DFT results

tetragonal In3Sc2Sr in P4/mmm, no. 123, neutral Sc-on-In antisite defect (ScIn) (13-fold site), 24-atom cell by DFT (r2SCAN) => mean outward displacement of first-shell atoms from the defect site 0.025 angstrom, maximum host-atom displacement 0.179 angstrom
ZrTiSe4 in P2/m, Ge substituting for Se (next to 2 Ti and 1 Zr), 1 in 16 by rVV10 => ΔE_sub 2.66 eV
orthorhombic CoGeHf in Pnma, no. 62, (001) facet, 10.7 Å film by vdW-DF-C09 => electron work function 3.48 eV
orthorhombic PRbS3 in Immm, no. 71, (110) facet, 21.4 Å film by hybrid DFT (HSE06) => IP 5.85 eV